Calculated properties

MgAl₂TiO₆ in R3, no. 146, -2.4% uniaxial strain along [0001] / DD-RSH-CAM / calculated Eg^dir: 7.159 eV